Simulation summary

r2SCAN+rVV10 run on In2BiTe (R-3m) finished: K0 = 51 GPa